DFT results

Compound & Case & Theory & Remark & Result \\
\hline
surface-bound Co(CH$_2$CHCH$_2$)(CO)$_2$ on silicon-terminated CoSi$_2$(111) & - & r2SCAN+rVV10//rev-vdW-DF2 & the same calculation in rev-vdW-DF2 missed its lab check; some starts fell apart, so it may be short-lived & reaction energy to form it from solid cobalt and gaseous CH$_4$, H$_2$O and H$_2$ 6.32 eV \\
interstitial H near the SiO$_2$/Si$_{0.75}$Ge$_{0.25}$(001) interface, with Si$_{0.75}$Ge$_{0.25}$ strained to match Si & 0.4 Å into the amorphous SiO2 from interface 1, bonded to 1 Si at charge +1, bonded to 1 Si at charge -1, Fermi level at the VBM of Si0.75Ge0.25, against H2 molecules & HISS & one site in one model; not checked against measurements & formation energy for a defect charge of +1 -0.53 eV \\
PF2 adsorbed on Ru(0001) & - & rev-vdW-DF2 & this method missed its lab check & formation energy referenced to gas-phase HF, PH$_3$ and H$_2$ -2.87 eV \\
CHCCHCC/NiAl(110) with mixed Al/Ni termination & - & optB88-vdW//rev-vdW-DF2 & the same calculation in rev-vdW-DF2 missed its lab check & formation energy ΔE$_f$ with respect to gaseous CH$_4$ and H$_2$ 7.88 eV \\
Si adatom on Co(0001) & - & r2SCAN+rVV10//rev-vdW-DF2 & the same calculation in rev-vdW-DF2 missed its lab check & formation energy ΔE$_f$ with respect to gaseous SiH$_4$ and H$_2$ -0.19 eV \\
Ti(CH$_3$NCH$_2$)/Ti$_5$Si$_3$(0001) with mixed Si/Ti termination & - & rev-vdW-DF2 & this method missed its lab check & reaction energy to form it from solid titanium and gaseous CH$_4$, NH$_3$ and H$_2$ -0.01 eV \\
HCOO adsorbed on Mo(110) with an O precoverage of 10.7 nm⁻² & simulation cell of 1.12 nm² in the surface plane & r2SCAN+rVV10//rev-vdW-DF2 & the same calculation in rev-vdW-DF2 missed its lab check on clean surfaces; the layer has a lower arrangement that the search missed & formation energy referenced to gas-phase H$_2$O, CH$_4$ and H$_2$ 0.29 eV; change in E$_{ads}$ with respect to the pristine surface (positive = less strongly bound) 0.40 eV \\
O-vacancy defect in an a-In-Ga-O film composition of In:Ga = 1:2 (atomic) & average of 12 sites, O surrounded by 1 In + 2 Ga, Fermi level set to the CBM, referenced to ½O$_2$ & HSE06 & a learned potential made the glass; not checked against measurements & energy of formation for charge state +2 3.57 eV \\
chain-C6 adsorbed on Ni-terminated δ-Ni2Si(100) (axes b < a < c) & chain-C6: a chain of bare carbon atoms & rev-vdW-DF2 & this method missed its lab check & formation energy ΔE$_f$ with respect to gaseous CH$_4$ and H$_2$ 11.33 eV \\
RhF* on Rh(111) & - & RPBE//rev-vdW-DF2 & the same calculation in rev-vdW-DF2 missed its lab check & energy of formation from Rh(s), HF(g) and H$_2$(g) 1.01 eV \\
Ir(PF$_3$)$_2$* on Ir(111) & - & rev-vdW-DF2 & this method missed its lab check & reaction energy to form it from solid iridium and gaseous HF, PH$_3$ and H$_2$ -4.89 eV \\
Ta(NH)Cl(ads) on nitrogen-terminated ε-TaN(10-11) & - & optB88-vdW//rev-vdW-DF2 & the same calculation in rev-vdW-DF2 missed its lab check & reaction energy to form it from solid tantalum and gaseous HCl, NH$_3$ and H$_2$ -3.53 eV \\